Formula & Symmetry & Method & Result & measured \\
\hline
triclinic cobalt manganese vanadium oxide Co3Mn3V2O16 & P1 & HSE06 & calculated least direct gap 2.49 eV & - \\
monoclinic barium copper zirconium sulfide Ba2Cu2ZrS5 & C2/m & r2SCAN & bulk modulus 60 GPa & - \\
C8H2O4F4·2H2O & P21/c & r2SCAN+rVV10 & electron mass (along c) 2.3 m_e; electron mass (along b) 35 m_e & - \\
TlAs4O6I & P6/mmm & r2SCAN + spin-orbit coupling & valence spin splitting 0.00 meV; valence spin splitting coefficient α 0.00 eV Å; conduction spin splitting 0.00 meV; conduction spin splitting coefficient α 0.00 eV Å & - \\
rhombohedral lanthanum chromium fluoride LaCrF6 & R-3m & r2SCAN+U & magnetisation 0.36 T & - \\
Sr3SeO6 & Cc & r2SCAN & mean Bader basin volume (Sr) 16.0 Å³; mean Bader basin volume (Se) 6.3 Å³; mean Bader basin volume (O) 13.4 Å³ & - \\
tetragonal C8H9F8N4NiSb & P4/nmm & r2SCAN+rVV10 & formation energy -0.85 eV/atom & - \\
monoclinic strontium rhodium antimonide Sr3RhSb3 & C2/m & r2SCAN+rVV10 & mean Bader charge (Sr) 1.37 e; mean Bader charge (Rh) -0.92 e; mean Bader charge (Sb) -1.06 e & - \\
tetragonal actinium ruthenium iridium germanide AcRuIrGe2 & I-4m2 & r2SCAN & electrons per atom (filled shells, Ac 6d) 2.1; band centre from the Fermi level (filled shells, Ac 6d) -3.51 eV; electrons per atom (filled shells, Ac 5f) 0.5; band centre from the Fermi level (filled shells, Ac 5f) -3.64 eV; electrons per atom (filled shells, Ru 4d) 7.4; band centre from the Fermi level (filled shells, Ru 4d) -2.45 eV & - \\
KYNb6F18 & R3 & r2SCAN & volume 15.5 Å³/atom & - \\
monoclinic hafnium zirconium niobium nitride Hf2Zr3NbN6 & C2/m & r2SCAN & states at the Fermi level per eV per atom of its element (Hf 5d) 0.31; states at the Fermi level per eV per atom of its element (Zr 4d) 0.55; states at the Fermi level per eV per atom of its element (Nb 4d) 0.67; states at the Fermi level per eV per atom of its element (N 2p) 0.11 & - \\
orthorhombic ScCuAl4 intermetallic & Cmcm & r2SCAN & mean interband ε2 from 800 to 2500 nm 49 & - \\
triclinic Na4PuO4(OH)3·2H2O & P-1 & r2SCAN+U & other spins edge below the valence band top 0.10 eV; other spins edge above the conduction band bottom 0.10 eV & - \\
Ba2NiRuGa6 & R-3m & r2SCAN & bulk modulus 76 GPa & - \\
orthorhombic BaPd2In3 intermetallic & Cmcm & r2SCAN & interband ε2 (0.5 eV) 65; interband ε2 (0.75 eV) 45; interband ε2 (1 eV) 24; interband ε2 (1.25 eV) 20; interband ε2 (1.5 eV) 20; interband ε2 (2 eV) 15 & - \\
cubic NiAu2Zn intermetallic & Fm-3m & r2SCAN & interband ε2 (0.5 eV) 8.9; interband ε2 (0.75 eV) 11; interband ε2 (1 eV) 14; interband ε2 (1.25 eV) 15; interband ε2 (1.5 eV) 17; interband ε2 (2 eV) 15 & - \\
LaAsP & P21/c & r2SCAN & r2SCAN gap without the coupling 0.21 eV & - \\
orthorhombic strontium magnesium nitride SrMgN & Cmcm & r2SCAN+rVV10 & unscreened plasma energy of free electrons 3.03 eV; least unscreened plasma energy over polarisations 0.82 eV; lowest plasmon 1.69 eV; interband onset 1.34 eV; width of clear window above plasmon 0.41 eV; sunlight absorbed by an opaque piece 60 % & - \\
tetragonal RbBa4P3O & I4/mcm & r2SCAN+rVV10 & bulk over shear modulus 1.73; longitudinal sound speed 3.64 km/s; transverse sound speed 2.08 km/s; mean sound speed 2.31 km/s; Debye temperature 222 K; minimum lattice thermal conductivity 0.45 W/(m K) & - \\
monoclinic Y6SbS5 & C2/m & r2SCAN & electrons per atom (filled shells, Y 4d) 2.1; electrons per atom (filled shells, Sb 5s) 1.4; band centre from the Fermi level (filled shells, Sb 5s) -10.23 eV; electrons per atom (filled shells, Sb 5p) 3.9; band centre from the Fermi level (filled shells, Sb 5p) -3.03 eV; electrons per atom (filled shells, S 3p) 4.7 & - \\
cubic GaAs & - & HSE06 & calculated least direct gap 1.36 eV; calculated band gap with spin-orbit coupling 1.24 eV; calculated least direct gap with spin-orbit coupling 1.24 eV & band gap 1.4 eV (zincblende), band gap 1.43 eV (sphalerite, at Γ) \\
monoclinic Cu(HSO4)2 & P2_1/c & HSE06 & sizes of the largest moments within atomic spheres (Cu) 0.81 μB & - \\
monoclinic C12H12Br2N8 & C2/c & r2SCAN+rVV10 & energy above hull 337 meV/atom; cohesive energy 4.71 eV/atom; density 1.91 g/cm³ & - \\
monoclinic sodium cerium actinium telluride Na3Ce2AcTe6 & C2/m & r2SCAN+rVV10 & mean Bader basin volume (Na) 10.4 Å³; mean Bader basin volume (Ce) 22.9 Å³; mean Bader basin volume (Ac) 27.1 Å³; mean Bader basin volume (Te) 51.5 Å³ & - \\
tetragonal SrIrZn2Ga intermetallic & P4/mmm & r2SCAN & formation energy -0.45 eV/atom & - \\
rhombohedral sodium lanthanum neptunium telluride Na4La3NpTe8 & R-3m & r2SCAN+rVV10 & sizes of spin moments (with spin-orbit coupling, Np) 3.71 μB; net spin moment (with spin-orbit coupling) 3.88 μB per formula unit & - \\
rhombohedral Ca2LaZn9 intermetallic & R-3m & r2SCAN & field gradient Vzz (Ca) -0.21 ×10²¹ V/m²; field gradient's asymmetry (Ca) 0.00; quadrupole coupling size (Ca) 0.211 MHz; highest NQR line (Ca) 0.045 MHz; field gradient Vzz (La) 6.08 ×10²¹ V/m²; field gradient's asymmetry (La) 0.00 & - \\
LaCu5Si3 & Cmcm & r2SCAN & electrons per atom (filled shells, La 5d) 2.3; band centre from the Fermi level (filled shells, La 5d) -2.58 eV; electrons per atom (filled shells, La 4f) 0.2; band centre from the Fermi level (filled shells, La 4f) -1.69 eV; electrons per atom (filled shells, Cu 3d) 9.7; band centre from the Fermi level (filled shells, Cu 3d) -3.75 eV & - \\
monoclinic YAu6Ga2 intermetallic & C2/m & r2SCAN & width of hyperbolic range 0.00 eV; mean interband ε2 from 800 to 2500 nm 47 & - \\
hexagonal Gd3WO6Cl3 & P6_3/m & r2SCAN & field gradient Vzz (O) 3.48 ×10²¹ V/m²; field gradient's asymmetry (O) 0.76; quadrupole coupling size (O) 2.16 MHz; highest NQR line (O) 0.593 MHz; field gradient Vzz (Cl) -3.97 ×10²¹ V/m²; field gradient's asymmetry (Cl) 0.55 & - \\
monoclinic Ba7B4S13 & C2/c & HSE06 & calculated band gap 3.39 eV & - \\
Sc4Ag2GaAl & R-3m & r2SCAN & nearest neighbours (Sc–Ag) 2.87 Å; nearest neighbours (Sc–Ga) 2.88 Å; nearest neighbours (Sc–Al) 2.97 Å & - \\